{"formula": "rhombohedral Y2ScNi9", "sg": "R-3m", "xc": "DFT (PBEsol)", "density of states N(E) averaged over approximately E_F ± 0.4 eV [states/eV per atom]": 1.005, "spin polarization near E_F [%]": -4.73, "largest on-site spin moment [μ_B]": 0.073}
{"formula": "orthorhombic Y3Li4Ge4", "sg": "Immm", "xc": "r2SCAN meta-GGA", "density of states N(E) averaged over approximately E_F ± 0.4 eV [states/eV per atom]": 0.224}
{"formula": "TaCoSe5", "sg": "Cmcm", "case": "+2.25% uniaxial strain along [100]", "xc": "HSE06 hybrid DFT", "density of states N(E) averaged over approximately E_F ± 0.4 eV [states/eV per atom]": 0.340}
{"formula": "trigonal NiHf", "sg": "P31m", "xc": "mBEEF", "density of states N(E) averaged over approximately E_F ± 0.4 eV [states/eV per atom]": 0.837}
{"formula": "BaCu3O4", "sg": "Pm-3n", "xc": "LAK", "density of states N(E) averaged over approximately E_F ± 0.4 eV [states/eV per atom]": 0.474}
{"formula": "monoclinic La4FeCuCo2Ge8", "sg": "Cm", "case": "under biaxial strain of -4.5% in the (001) plane", "xc": "r2SCAN meta-GGA", "density of states N(E) averaged over approximately E_F ± 0.4 eV [states/eV per atom]": 0.484, "E_strain [meV per atom]": 44.13, "average of the two in-plane principal stresses (tension taken as positive) [GPa]": -8.584}
{"formula": "rhombohedral Pb3Si13", "sg": "R3m", "case": "-1.5% strain applied along the [0001] axis", "xc": "DFT (PBEsol)", "density of states N(E) averaged over approximately E_F ± 0.4 eV [states/eV per atom]": 0.157, "E_strain [meV per atom]": 2.017, "uniaxial stress (tension positive) [GPa]": -1.884}
{"formula": "IrO2", "sg": "Pa-3", "case": "+1.5% biaxial strain in the (001) plane", "xc": "DFT (PBEsol)", "density of states N(E) averaged over approximately E_F ± 0.4 eV [states/eV per atom]": 0.624, "E_strain [meV per atom]": 6.510, "average of the two in-plane principal stresses (tension taken as positive) [GPa]": 7.395}
{"formula": "orthorhombic MnAl2Ge", "sg": "Cmcm", "case": "ferromagnetic configuration", "xc": "r2SCAN meta-GGA", "density of states N(E) averaged over approximately E_F ± 0.4 eV [states/eV per atom]": 0.233, "spin polarization near E_F [%]": 15.31, "largest on-site spin moment [μ_B]": 1.049}
{"formula": "hexagonal W3VS8", "sg": "P-6m2", "case": "fixed W3VSe8 cell", "xc": "HSE06 hybrid DFT", "density of states N(E) averaged over approximately E_F ± 0.4 eV [states/eV per atom]": 0.044, "spin polarization near E_F [%]": 33.45, "largest on-site spin moment [μ_B]": 1.264}
{"formula": "Ti9Zn3CN2", "sg": "P-3m1", "xc": "r2SCAN meta-GGA", "density of states N(E) averaged over approximately E_F ± 0.4 eV [states/eV per atom]": 0.625}
{"formula": "tetragonal TaNb2Mo3", "sg": "I4/mmm", "case": "I4/mmm ordered phase, 67% dissimilar pairs", "xc": "r2SCAN+SOC", "density of states N(E) averaged over approximately E_F ± 0.4 eV [states/eV per atom]": 0.695}
{"formula": "orthorhombic B4Al3Sb4As3", "sg": "Imm2", "xc": "r2SCAN meta-GGA", "density of states N(E) averaged over approximately E_F ± 0.4 eV [states/eV per atom]": 0.067}
{"formula": "TiNb2WCo2", "sg": "I4mm", "case": "+1.5% biaxial strain in the (001) plane", "xc": "r2SCAN meta-GGA", "density of states N(E) averaged over approximately E_F ± 0.4 eV [states/eV per atom]": 1.058, "E_strain [meV per atom]": 8.097, "average of the two in-plane principal stresses (tension taken as positive) [GPa]": 5.779}
{"formula": "tetragonal Zr2MnCu", "sg": "I4/mmm", "xc": "DFT (PBEsol)", "density of states N(E) averaged over approximately E_F ± 0.4 eV [states/eV per atom]": 0.815, "total energy minus that of the P4/mmm configuration in which 33% of pairs are unlike [meV per atom]": 25.89}
{"formula": "orthorhombic HfPd6Ag", "sg": "Cmmm", "case": "Cmmm site ordering", "xc": "DFT (PBEsol)", "remark": "doubtful: it relaxed to a cell whose proportions differ from the given one's by over 8%", "density of states N(E) averaged over approximately E_F ± 0.4 eV [states/eV per atom]": 0.830, "energy relative to the P4/mmm ordering [meV per atom]": 23.21}
{"formula": "monoclinic MgYPd4SnPb", "sg": "C2/m", "case": "at 5 GPa", "xc": "r2SCAN meta-GGA", "density of states N(E) averaged over approximately E_F ± 0.4 eV [states/eV per atom]": 0.393}
{"formula": "tetragonal CuSn3O4", "sg": "P4mm", "xc": "v2-sregTM", "density of states N(E) averaged over approximately E_F ± 0.4 eV [states/eV per atom]": 0.193}
{"formula": "tetragonal Pd9CuSn2", "sg": "P4/mmm", "case": "uniaxial [110] strain of +2%, laterally clamped", "xc": "SOGGA", "density of states N(E) averaged over approximately E_F ± 0.4 eV [states/eV per atom]": 0.842}
{"formula": "trigonal Ba3La6CoCu2", "sg": "P-31m", "case": "P-31m ordered phase, 67% dissimilar pairs", "xc": "vdW-DF3-opt1", "density of states N(E) averaged over approximately E_F ± 0.4 eV [states/eV per atom]": 1.583}
{"formula": "FeSn5", "sg": "I4/mcm", "xc": "r2SCAN meta-GGA", "density of states N(E) averaged over approximately E_F ± 0.4 eV [states/eV per atom]": 0.469, "spin polarization near E_F [%]": -4.78, "Voigt–Reuss–Hill shear modulus [GPa]": 16.22, "VRH-averaged elastic modulus E [GPa]": 44.48, "C11 [GPa]": 80.62, "C12 [GPa]": 35.99}
{"formula": "Ag3VSe4", "sg": "Imm2", "xc": "vdW-DF-cx", "density of states N(E) averaged over approximately E_F ± 0.4 eV [states/eV per atom]": 0.317, "spin polarization near E_F [%]": -6.47, "largest on-site spin moment [μ_B]": 0.651}
{"formula": "Hf2IrPdSi2", "sg": "P21/c", "xc": "DFT (PBEsol)", "density of states N(E) averaged over approximately E_F ± 0.4 eV [states/eV per atom]": 0.455}
{"formula": "NbMoSe4", "sg": "P-3m1", "xc": "r2SCAN+rVV10", "density of states N(E) averaged over approximately E_F ± 0.4 eV [states/eV per atom]": 0.381}
{"formula": "TaIr3O8", "sg": "R-3", "xc": "TM", "density of states N(E) averaged over approximately E_F ± 0.4 eV [states/eV per atom]": 0.415}
{"formula": "rhombohedral Cu2Cr3VS8", "sg": "R-3m", "xc": "HSE06 hybrid DFT", "density of states N(E) averaged over approximately E_F ± 0.4 eV [states/eV per atom]": 0.231, "spin polarization near E_F [%]": 51.88, "largest on-site spin moment [μ_B]": 2.955}
{"formula": "tetragonal Mn2AlSi", "sg": "I4/mmm", "case": "non-spin-polarized", "xc": "r2SCAN-L", "density of states N(E) averaged over approximately E_F ± 0.4 eV [states/eV per atom]": 1.482}
{"formula": "Sc2HfZr2Co2", "sg": "P1", "case": "+2% uniaxial strain along [100]", "xc": "vdW-DF2", "remark": "doubtful: the average over energy may be far from the value at the Fermi level itself, and can even change the other way", "density of states N(E) averaged over approximately E_F ± 0.4 eV [states/eV per atom]": 1.181}
{"formula": "monoclinic WSbS5", "sg": "C2/c", "xc": "r2SCAN meta-GGA", "density of states N(E) averaged over approximately E_F ± 0.4 eV [states/eV per atom]": 0.364}
{"formula": "CoPt3Fe12", "sg": "P4/mmm", "xc": "TM", "density of states N(E) averaged over approximately E_F ± 0.4 eV [states/eV per atom]": 0.700, "spin polarization near E_F [%]": -44.43, "largest on-site spin moment [μ_B]": 2.857}
{"formula": "orthorhombic Fe3PtPdNi7", "sg": "Fmmm", "xc": "DFT (PBEsol)", "density of states N(E) averaged over approximately E_F ± 0.4 eV [states/eV per atom]": 0.902, "spin polarization near E_F [%]": -58.03, "largest on-site spin moment [μ_B]": 3.034}
{"formula": "tetragonal SrCaFeGeO6", "sg": "P4/nmm", "xc": "r2SCAN meta-GGA", "density of states N(E) averaged over approximately E_F ± 0.4 eV [states/eV per atom]": 0.091, "spin polarization near E_F [%]": 50.99, "largest on-site spin moment [μ_B]": 3.373, "energy relative to the F-43m ordering [meV per atom]": -20.99}